DFT results

Task: estimate the PBE result for Ru2PtPdSi4 [Pm].
Answer: average of the 6 shortest interatomic distances from the Pd site 2.496 Å